ωB97M-V//ωB97X-D3(BJ) run on the gas-phase dissociative ionization e⁻ + Ti(NMe2)3(O2CH) → Ti(NMe2)2(O2CH)⁺ + NMe2 + 2 e⁻ (remark: not checked against measurements) finished: 0 K thermochemical threshold energy = 8.88 eV
r2SCAN-D4//ωB97X-D3(BJ) run on gas-phase ion-pair formation e⁻ + SiF(NMe2)3 → SiF(NMe2)2⁻ + NMe2⁺ (rearranged) + e⁻ (remark: not checked against measurements) finished: 0 K thermochemical threshold energy = 8.80 eV
ωB97M-V//ωB97X-D3(BJ) run on gas-phase dissociative electron attachment e⁻ + CoCp(CO)(NCMe) → CoCp(NCMe)⁻ + CO, NCMe: acetonitrile (remark: not checked against measurements; a ground state's spin is unsure) finished: 0 K thermochemical threshold energy = -0.07 eV
CCSD(T)//ωB97X-D3(BJ) run on gas-phase dissociative ionization e⁻ + Mg(OH)(OtBu) → Mg(OH)⁺ + OtBu + 2 e⁻ (remark: not checked against measurements) finished: 0 K thermochemical threshold energy = 11.67 eV
ωB97M-V//ωB97X-D3(BJ) run on gas-phase dissociative electron attachment e⁻ + CrCp(CO)(NO) → Cr(CO)(NO) + Cp⁻ (remark: not checked against measurements; spin-contaminated) finished: 0 K thermochemical threshold energy = 1.84 eV
PBE0-D3(BJ)//ωB97X-D3(BJ) run on gas-phase dissociative electron attachment e⁻ + BMe2Ph → BMePh + CH3⁻ (remark: not checked against measurements) finished: 0 K thermochemical threshold energy = 4.37 eV
ωB97M-V//ωB97X-D3(BJ) run on gas-phase dissociative ionization e⁻ + IrCp(CO)(thf) → Ir(CO)(thf) + Cp⁺ + 2 e⁻, thf: tetrahydrofuran (remark: not checked against measurements) finished: 0 K thermochemical threshold energy = 11.20 eV
ωB97M-V//ωB97X-D3(BJ) run on gas-phase ion-pair formation e⁻ + Sc(vinyl)3 → Sc(vinyl)2⁺ + C2H3⁻ + e⁻ (remark: not checked against measurements) finished: 0 K thermochemical threshold energy = 8.43 eV
r2SCAN-D4//ωB97X-D3(BJ) run on gas-phase ion-pair formation e⁻ + CoCp(CO)(CNMe) → Co(CO)(CNMe)⁺ + Cp⁻ + e⁻, CNMe: methyl isocyanide (remark: not checked against measurements) finished: 0 K thermochemical threshold energy = 8.08 eV
PBE0-D3(BJ)//ωB97X-D3(BJ) run on gas-phase dissociative electron attachment e⁻ + LaCp2Br → LaCpBr⁻ + Cp (remark: not checked against measurements) finished: 0 K thermochemical threshold energy = 3.47 eV
ωB97M-V//ωB97X-D3(BJ) run on the gas-phase dissociative electron attachment e⁻ + SbH(tBu)2 → Sb(tBu)2 + H⁻ (remark: not checked against measurements) finished: 0 K thermochemical threshold energy = 2.07 eV
PBE0-D3(BJ)//ωB97X-D3(BJ) run on gas-phase ion-pair formation e⁻ + HfEt(NMe2) → HfEt⁻ + NMe2⁺ (rearranged) + e⁻ (remark: not checked against measurements; the spin-orbit correction may lower a closed shell slightly too much) finished: 0 K thermochemical threshold energy = 9.60 eV
PBE0-D3(BJ)//ωB97X-D3(BJ) run on the gas-phase ion-pair formation e⁻ + MnCp(CO)(NH3) → MnCp(NH3)⁻ (as loosely held pieces) + CO⁺ + e⁻ (remark: not checked against measurements; a ground state's spin is unsure) finished: 0 K thermochemical threshold energy = 14.47 eV